When Ba2HfTiO6 [No. 225] is calculated with HSE06, the calculated band gap is 4.03 eV. Experimentally, BaHf0.5Ti0.5O3 (alloy, amorphous) has an optical gap of 4.6 eV (film, direct allowed transition fit, spectroscopic ellipsometry).
We ran r2SCAN on Ac2NF [R-3m] and found that its calculated band gap is 0.00 eV.